Computed values

According to RPBE//rev-vdW-DF2, H atom transfer from adsorbed SiH2Br2 to the Si-terminated TaSi2(10-12) surface, leaving SiHBr2* (remark: it probably has a faster way to split) has an activation energy from the adsorbed reactant of 0.04 eV and an ETS − E(gas-phase reactant) of 0.02 eV.
At the rev-vdW-DF2 level, the reaction CN* → C* + N* on Al/Ni-terminated NiAl(110) precovered with 10.7 O per nm² (A = 0.94 nm²) (remark: this method missed its lab check on clean surfaces' barriers; the surface itself rearranges) shows an activation energy from the adsorbed reactant of 2.03 eV, a reverse barrier referenced to the products adsorbed separately of 2.04 eV and a change in transition-state energy from the clean surface, with both energies relative to the gas of 0.40 eV.
At the RPBE//rev-vdW-DF2 level, the splitting of adsorbed O2 into 2 oxygen adatoms on the (111) surface of iridium precovered with 1.9 ethylcyclopentadienyl ligands per square nanometer (A = 1.61 nm²) (remark: the top lies below the separated reactants or products) shows an activation energy from the adsorbed reactant of -0.03 eV and a reverse barrier referenced to the products adsorbed separately of 1.71 eV.
At the optB88-vdW//rev-vdW-DF2 level, the loss of one H atom from adsorbed CH2CHCH2 to the Cu(111) surface, leaving CH2CCH2* and H* (remark: the same calculation in rev-vdW-DF2 missed its lab check) shows an activation energy from the adsorbed reactant of 1.68 eV.
At the r2SCAN+rVV10//rev-vdW-DF2 level, the transfer of one hydrogen atom from CH3CH(CH3)OH* to the surface, leaving CH3C(CH3)OH*, on Ru(0001) initially covered with 1.9 EtCp groups/nm² (A = 1.59 nm²) (remark: the same calculation in rev-vdW-DF2 missed its lab check on clean surfaces' barriers) shows an activation energy from the adsorbed reactant of 1.03 eV.
At the rev-vdW-DF2 level, the reaction MoCp(CO)2(NO)* → MoCp(CO)2* + NO* on Mo(110) precovered with 1.1 (Cp) per nm² (A = 1.75 nm²) (remark: this method missed its lab check on clean surfaces' barriers; it may split as it lands; only an estimate, as no saddle converged) shows an activation energy from the adsorbed reactant of 0.57 eV.
According to RPBE//rev-vdW-DF2, the elementary step SiHN(C(CH3)(NCH3))(CH3)* → SiN(C(CH3)(NCH3))(CH3)* + H* on the (0001) surface of cobalt has an activation energy from the adsorbed reactant of 0.77 eV.
At the rev-vdW-DF2 level, the bond scission of adsorbed SiBr3CH3 that gives SiBr3* and CH3* on the Si-terminated (10-12) surface of NbSi2 (remark: this method missed its lab check; only an estimate, as no saddle converged; further bonds break past the saddle) shows an activation energy from the adsorbed reactant of 1.24 eV and an ETS − E(gas-phase reactant) of 0.76 eV.
According to optB88-vdW//rev-vdW-DF2, *CH3C(CH3)N → *CH3C(CH2)N + *H on theta-CuAl2(001) (Al-terminated) (remark: the same calculation in rev-vdW-DF2 missed its lab check) has an activation energy from the adsorbed reactant of 0.98 eV.
According to rev-vdW-DF2, H atom transfer from adsorbed CH3C(CH)OH to the Si-terminated CoSi2(111) surface, leaving CH3C(CH)O* (remark: this method missed its lab check) has an activation energy from the adsorbed reactant of 0.47 eV.
According to rev-vdW-DF2, the reaction AlH2(acac)* → AlH(acac)* + H* on Al/Ir-terminated IrAl(110) (acac: acetylacetonate) (remark: this method missed its lab check; a bond is so stretched that an adsorbate may be little more than its pieces) has an activation energy from the adsorbed reactant of 0.16 eV.
At the rev-vdW-DF2 level, CH3N(C)CH* dissociation into CH3NCH* and C* on Rh(111) (remark: this method missed its lab check) shows an activation energy from the adsorbed reactant of 0.75 eV.
At the RPBE//rev-vdW-DF2 level, CH3OH* → CH2OH* + H* on Al/Co-terminated CoAl(110) shows an activation energy from the adsorbed reactant of 0.87 eV and an ETS − E(gas-phase reactant) of 0.75 eV.
According to r2SCAN+rVV10//rev-vdW-DF2, the dissociation of Mo(HBr)(NH)* into Mo(NH)* and HBr* on Mo/N-terminated β-Mo2N(001) (remark: the same calculation in rev-vdW-DF2 missed its lab check) has an activation energy from the adsorbed reactant of 0.32 eV.
According to RPBE//rev-vdW-DF2, the reaction Al(CH3)2ClF* → Al(CH3)2Cl* + F* on Al/Rh-terminated RhAl(110) (remark: only an estimate, as no saddle converged) has an activation energy from the adsorbed reactant of 1.05 eV.
At the rev-vdW-DF2 level, cyclo[CH(SiH)CHCHCHCH]_ads → Cp_ads + SiH_ads on IrSi(011) (Si termination, b < a < c) (remark: this method missed its lab check; the saddle has no imaginary mode on a rigid slab) shows an activation energy from the adsorbed reactant of 0.48 eV.
According to optB88-vdW//rev-vdW-DF2, H atom transfer from adsorbed SiH2Cl2 to the Si-terminated Mo3Si(110) surface, leaving SiHCl2* (remark: the same calculation in rev-vdW-DF2 missed its lab check; the top lies below the separated reactants or products) has an activation energy from the adsorbed reactant of 0.15 eV and an ETS − E(gas-phase reactant) of -1.29 eV.
At the rev-vdW-DF2 level, the reaction CoCp(CO)* → Co(CO)* + (Cp)* on Co/Si-terminated CoSi(100) (remark: this method missed its lab check) shows an activation energy from the adsorbed reactant of 1.27 eV.
According to RPBE//rev-vdW-DF2, the elementary step CH2N* → CH2* + N* on Si-terminated MoSi2(10-11) (hexagonal phase) has an activation energy from the adsorbed reactant of 0.86 eV.
At the RPBE//rev-vdW-DF2 level, the reaction Si(CH3)(OC(CH3)(CHC(CH3)(O)))* → acac* + SiCH3* on Ni(111) (acac: acetylacetonate) (remark: the saddle has no imaginary mode on a rigid slab) shows an activation energy from the adsorbed reactant of 0.68 eV.
At the RPBE//rev-vdW-DF2 level, dissociation of adsorbed cyclo[CH(SiI)CHCHCHCH] into adsorbed Cp and adsorbed SiI on Si-terminated C54-TiSi2(111) shows an activation energy from the adsorbed reactant of 0.61 eV.
According to optB88-vdW//rev-vdW-DF2, the reaction ZrI3* → ZrI2* + I* on Si-terminated ZrSi2(021) (axes c < a < b) (remark: the same calculation in rev-vdW-DF2 missed its lab check) has an activation energy from the adsorbed reactant of 0.46 eV.
According to rev-vdW-DF2, the Rh(CH2CHCH2)3* → Rh(CH2CHCH2)2(CH2CCH2)* + H* step on the Si-terminated RhSi(011) slab (MnP prototype, axes b < a < c) (remark: this method missed its lab check) has an activation energy from the adsorbed reactant of 0.85 eV and an ETS − E(gas-phase reactant) of -0.43 eV.
According to RPBE//rev-vdW-DF2, the reaction Ta(NH)* → TaN* + H* on N-terminated ε-TaN(10-11) has an activation energy from the adsorbed reactant of 0.93 eV.
According to optB88-vdW//rev-vdW-DF2, the reaction Ti(N(CH3)2)(NH2)(Cp)* → Ti(NH2)(Cp)* + N(CH3)2* on N/Ti-terminated TiN(100) (remark: the same calculation in rev-vdW-DF2 missed its lab check) has an activation energy from the adsorbed reactant of 1.52 eV.
According to r2SCAN+rVV10//rev-vdW-DF2, the reaction Al(CH3)F* → Al(CH3)* + F* on Al-terminated Al3Ta(110) (remark: the same calculation in rev-vdW-DF2 missed its lab check; the top lies below the separated reactants or products) has an activation energy from the adsorbed reactant of 0.66 eV.
According to RPBE//rev-vdW-DF2, H atom transfer from adsorbed CH3OH to the Al-terminated Al3Ti(110) surface, leaving CH3O* has an activation energy from the adsorbed reactant of 0.64 eV and an ETS − E(gas-phase reactant) of 0.39 eV.
At the rev-vdW-DF2 level, the reaction Ni(tmeda)Cl2* → NiCl2* + tmeda* on Ni/Si-terminated NiSi(111) (tmeda: tetramethylethylenediamine) (remark: this method missed its lab check; the path may rise further; it probably has a faster way to split; only an estimate, as no saddle converged) shows an activation energy from the adsorbed reactant of 0.33 eV and an ETS − E(gas-phase reactant) of -1.88 eV.
According to optB88-vdW//rev-vdW-DF2, the loss of one H atom from adsorbed BH2N(CH3)2 to the W(110) surface, leaving BHN(CH3)2* and H* (remark: the same calculation in rev-vdW-DF2 missed its lab check) has an activation energy from the adsorbed reactant of 0.45 eV and an ETS − E(gas-phase reactant) of -2.13 eV.
According to RPBE//rev-vdW-DF2, ring ligand loss from adsorbed Ni(cyclo[C(CHCH3)CHCHCHCH]) to give Ni* and cyclo[C(CHCH3)CHCHCHCH]* on the Si termination of NiSi2(111) (remark: a bond is so stretched that an adsorbate may be little more than its pieces) has an activation energy from the adsorbed reactant of 0.07 eV.